DFT results

DFT-r2SCAN run on trigonal AgRh₂Sr₆ [P3̄1m] finished: Sr-site Vzz = 4.56 ×10²¹ V/m², EFG asymmetry parameter η at the Sr site = 0.60, size of the Sr NMR quadrupolar coupling CQ = 33.6 MHz, highest-frequency Sr NQR line = 5.44 MHz, Rh-site Vzz = -0.52 ×10²¹ V/m², EFG asymmetry parameter η at the Rh site = 0.00
DFT-r2SCAN run on Ti2ZnSb3 [P-4m2] finished: Ti-site Vzz = 0.39 ×10²¹ V/m², EFG asymmetry parameter η at the Ti site = 0.61, size of the Ti NMR quadrupolar coupling CQ = 2.34 MHz, highest-frequency Ti NQR line = 0.482 MHz
r2SCAN+U run on tetragonal CuTlCs₂F₆ [I4/mmm] finished: Cu-site Vzz = -20.8 ×10²¹ V/m², EFG asymmetry parameter η at the Cu site = 0.00, size of the Cu NMR quadrupolar coupling CQ = 110 MHz, highest-frequency Cu NQR line = 55.2 MHz
r2SCAN+rVV10 run on C8H9F8N4NiP [C2/c] finished: Ni-site Vzz = 7.66 ×10²¹ V/m², EFG asymmetry parameter η at the Ni site = 0.05, size of the Ni NMR quadrupolar coupling CQ = 30.0 MHz, highest-frequency Ni NQR line = 15.0 MHz, P-site Vzz = -0.78 ×10²¹ V/m², EFG asymmetry parameter η at the P site = 0.82
DFT-r2SCAN run on tetragonal Sn₄RuMg [I4/mcm] finished: Mg-site Vzz = -2.31 ×10²¹ V/m², EFG asymmetry parameter η at the Mg site = 0.00, size of the Mg NMR quadrupolar coupling CQ = 11.1 MHz, highest-frequency Mg NQR line = 3.33 MHz, Ru-site Vzz = -0.72 ×10²¹ V/m², EFG asymmetry parameter η at the Ru site = 0.00
DFT-r2SCAN run on Hf12TiAl3 [P4/mmm] finished: Ti-site Vzz = -2.16 ×10²¹ V/m², EFG asymmetry parameter η at the Ti site = 0.00, size of the Ti NMR quadrupolar coupling CQ = 12.9 MHz, highest-frequency Ti NQR line = 2.77 MHz
r2SCAN+U run on rhombohedral In₂CeCsBr₆ [R3] finished: Cs-site Vzz = 3.72 ×10²¹ V/m², EFG asymmetry parameter η at the Cs site = 0.00, size of the Cs NMR quadrupolar coupling CQ = 0.308 MHz, highest-frequency Cs NQR line = 0.066 MHz
r2SCAN+rVV10 run on monoclinic PuNiRbSe₃ [P2₁/m] finished: Rb-site Vzz = -2.50 ×10²¹ V/m², EFG asymmetry parameter η at the Rb site = 0.19, size of the Rb NMR quadrupolar coupling CQ = 8.07 MHz, highest-frequency Rb NQR line = 4.06 MHz, Ni-site Vzz = 4.44 ×10²¹ V/m², EFG asymmetry parameter η at the Ni site = 0.08
DFT-r2SCAN run on Ti6FeCo [I4/mmm] finished: Fe-site Vzz = -1.49 ×10²¹ V/m², EFG asymmetry parameter η at the Fe site = 0.00, Co-site Vzz = -1.14 ×10²¹ V/m², EFG asymmetry parameter η at the Co site = 0.00, size of the Co NMR quadrupolar coupling CQ = 11.5 MHz, highest-frequency Co NQR line = 2.47 MHz
DFT-r2SCAN run on orthorhombic SnTi₂Y [Cmcm] finished: Y-site Vzz = -0.99 ×10²¹ V/m², EFG asymmetry parameter η at the Y site = 0.09, Sn-site Vzz = 3.46 ×10²¹ V/m², EFG asymmetry parameter η at the Sn site = 0.07
DFT-r2SCAN run on monoclinic SnInPt₂Sr [P2₁/m] finished: Sr-site Vzz = 2.80 ×10²¹ V/m², EFG asymmetry parameter η at the Sr site = 0.55, size of the Sr NMR quadrupolar coupling CQ = 20.6 MHz, highest-frequency Sr NQR line = 3.35 MHz, In-site Vzz = -6.68 ×10²¹ V/m², EFG asymmetry parameter η at the In site = 0.46
DFT-r2SCAN run on Zr3Pd3ZnIn2 [Amm2] finished: Zn-site Vzz = -1.03 ×10²¹ V/m², EFG asymmetry parameter η at the Zn site = 0.98, size of the Zn NMR quadrupolar coupling CQ = 3.04 MHz, highest-frequency Zn NQR line = 0.806 MHz, In-site Vzz = 6.82 ×10²¹ V/m², EFG asymmetry parameter η at the In site = 0.73
DFT-r2SCAN run on Ba5Sr2MgZn2 [P4/mbm] finished: Sr-site Vzz = 1.68 ×10²¹ V/m², EFG asymmetry parameter η at the Sr site = 0.95, size of the Sr NMR quadrupolar coupling CQ = 12.4 MHz, highest-frequency Sr NQR line = 1.90 MHz, Mg-site Vzz = -0.30 ×10²¹ V/m², EFG asymmetry parameter η at the Mg site = 0.42
DFT-r2SCAN run on hexagonal Bi₂ZnSc₆ [P6̄2m] finished: Zn-site Vzz = -3.48 ×10²¹ V/m², EFG asymmetry parameter η at the Zn site = 0.00, size of the Zn NMR quadrupolar coupling CQ = 10.3 MHz, highest-frequency Zn NQR line = 3.08 MHz, Bi-site Vzz = 3.74 ×10²¹ V/m², EFG asymmetry parameter η at the Bi site = 0.00
DFT-r2SCAN run on tetragonal Cu₂Ba₂TeSeF₂ [P4mm] finished: Se-site Vzz = -4.88 ×10²¹ V/m², EFG asymmetry parameter η at the Se site = 0.00, F-site Vzz = 0.58 ×10²¹ V/m², EFG asymmetry parameter η at the F site = 0.35
DFT-r2SCAN run on monoclinic MnY₂Ge₂ [C2/m] finished: Mn-site Vzz = 1.57 ×10²¹ V/m², EFG asymmetry parameter η at the Mn site = 0.75, size of the Mn NMR quadrupolar coupling CQ = 12.5 MHz, highest-frequency Mn NQR line = 3.44 MHz